Calculated properties

## Na2Ba6PN (P-3m1)
WC results
electronic DOS in a window of about ±0.4 eV centered on the Fermi energy: 0.982 states/eV per atom

## monoclinic Nb2 Ni1 S6 (C2/m), neutral V_S (next to 2 Nb and 1 Ni), 27-atom simulation cell
DFT-LDA results
electronic DOS in a window of about ±0.4 eV centered on the Fermi energy: 0.303 states/eV per atom

## tetragonal Ag1 Co2 Cu1 (I4/mmm)
MACE-MPA-0 (machine-learned potential) results
volume per atom: 13 Å3/atom

## (110)-oriented cubic Eu1 Hg1 surface (Pm-3m), t_film = 5.4 Å
r2SCAN meta-GGA results
remark: doubtful
electronic DOS in a window of about ±0.2 eV centered on the Fermi energy: 0.947 states/eV per atom

## orthorhombic Al6 Hf3 Nb3 Pd4 (Amm2)
rev-vdW-DF2 results
electronic DOS in a window of about ±0.4 eV centered on the Fermi energy: 0.590 states/eV per atom

## rhombohedral CdCN2 (cadmium cyanamide) (R-3m), Ge_C, 1 in every 16 substituted
PET-OMat-S (machine-learned potential) results
ΔE_sub: 3.1 eV

## (010)-oriented orthorhombic Ge3 Pt6 Si1 surface (Amm2), t_film = 5.2 Å
BEEF-vdW results
remark: doubtful: it includes the strain energy of another functional's geometry
γ_surf: 1.1 J/m²

## NaBTiO4 (I-4), Sr substituting for Na, 1 in 5
DD-r2SCANH results
remark: doubtful
theoretical width of the largest electronic gap close to EF: 4.379 eV

## tetragonal Ba1 Ge2 Pd1 Rh1 (I-4m2), neutral H_i, 25-atom simulation cell
vdW-DF2 results
electronic DOS in a window of about ±0.4 eV centered on the Fermi energy: 0.577 states/eV per atom

## La2Ag3CuAl4 (P-4m2), neutral Cu-on-Ag antisite (4-fold site), 40-atom cell
vdW-DF results
electronic DOS in a window of about ±0.4 eV centered on the Fermi energy: 0.661 states/eV per atom

## hexagonal As2 Fe3 P1 Ti3 (P-6)
mBEEF results
volume per atom: 13 Å3/atom

## monoclinic Li2 Na2 O4 Zr1 (C2/m), neutral Li_i, 27-atom cell, chemical potentials of the pure elements
HSE06 hybrid DFT results
remark: doubtful: it includes the strain energy of another functional's geometry
formation enthalpy: 1.7 eV

## La4Ni3Pb4 (R3)
optB88-vdW results
electronic DOS in a window of about ±0.4 eV centered on the Fermi energy: 0.785 states/eV per atom

## TiVO4 (P21/m), (010) surface, 5.5 Å film
HSE06 hybrid DFT results
theoretical E_gap: 2.1 eV

## (101)-oriented tetragonal Ir4 Ru1 Y5 surface (P4/mmm), t_film = 13.3 Å
r2SCAN meta-GGA results
γ_surf: 2.0 J/m²

## MnB4, (010) film, about 11 Å thick, with Al for the outermost B
r2SCAN meta-GGA results
remark: doubtful
net magnetic moment μ: 0.0 μB per atom

## tetragonal C5 Si2 Sn1 (I-4)
GFN1-xTB (tight binding) results
directionally averaged hole effective mass (harmonic mean): 0.773 m0
shear modulus (VRH average): 148.7 GPa
VRH-averaged elastic modulus E: 370.2 GPa
elastic stiffness constant C11: 372.9 GPa
elastic stiffness constant C12: 178.3 GPa
elastic stiffness constant C13: 169.8 GPa

## cubic Cd1 O8 Sc4 Zn1 (F-43m)
WC results
theoretical width of the largest electronic gap close to EF: 3.034 eV
theoretical highest occupied to lowest unoccupied eigenvalue gap: 3.034 eV

## triclinic Ge3 S1 Sn3 Te5 (P1)
DFT (PBEsol) results
a-axis length: 4.249 Å
b-axis lattice constant: 7.482 Å
cell length c: 11.26 Å

## tetragonal Er1 Ir2 Si2 (I4/mmm)
HSE06 hybrid DFT results
theoretical E_gap: 0.0 eV

## Sn2AsTe (R-3m), Se substituting for Te, 1 in 7
DFT (PBEsol) results
electronic DOS in a window of about ±0.4 eV centered on the Fermi energy: 0.457 states/eV per atom

## NbAuAl (I4mm)
r2SCAN meta-GGA results
electronic DOS in a window of about ±0.4 eV centered on the Fermi energy: 0.467 states/eV per atom

## BaAu2O2 (I41/amd)
revM11 results
theoretical width of the largest electronic gap close to EF: 7.195 eV
theoretical highest occupied to lowest unoccupied eigenvalue gap: 7.195 eV

## Se3 Te1 Zr2, atomically thin sheet
vdW-DF-cx results
conduction band minimum below the vacuum level: 5.1 eV